Computed values

Crystal	Space group	System	Theory	Remark	Effective mass of electrons [m_e]	experiment
orthorhombic Bi$_{2}$WO$_{6}$ (bismuth tungstate)	Aea2	biaxially strained by +2% in the (100) plane	r2SCAN	-	1.19	-
orthorhombic Sn$_{2}$SrTe$_{3}$	Immm	-	PBEsol	-	0.12	-
monoclinic O$_{9}$PbSn$_{4}$	C2	-	PBEsol	-	1.65	-
rhombohedral Ag$_{3}$As$_{2}$Cs$_{3}$	R$\bar{3}$m	-	PBEsol	-	0.39	-
C2N2O3	Pnma	-	rVV10	-	1.84	-
orthorhombic Bi$_{2}$GeO$_{5}$	Cmc2$_{1}$	-1.2% strain applied along the [010] axis	r2SCAN	-	0.51	-
tetragonal CHN	-	-	PBEsol+D3	-	1.26	-
trigonal Mg$_{3}$SSe$_{2}$	P3m1	-	PBEsol	-	0.21	-
rhombohedral Bi$_{2}$O$_{4}$Sr$_{3}$Te$_{2}$	R$\bar{3}$m	-	r2SCAN+D3(BJ)	-	0.50	-
trigonal ordered In$_{0.5}$Ga$_{0.5}$Se	P3m1	-	LDA	doubtful: the gap is so narrow that the bands may be inverted	0.05	-
chalcopyrite zinc silicon phosphide	-	biaxially strained by -2.4% in the (110) plane	GLLB-SC	-	0.35	unstrained ZnSiP2 (I-42d): electron mass = 0.11 m_e
monoclinic C$_{9}$H$_{4}$ClN$_{3}$S$_{2}$	P2$_{1}$/c	-	mTASK	-	6.54	-
trigonal Mg$_{3}$Se$_{5}$TeZn$_{3}$	P3m1	-	r2SCAN	-	0.17	-
Zn6TeS5	P31m	-	PBEsol	-	0.16	-
monoclinic C$_{2}$N$_{4}$O$_{4}$S$_{3}$	C2/c	-	HSE06+D3	-	3.04	-
C10H6Se2	P-1	at 1 GPa	LDA	-	1.30	-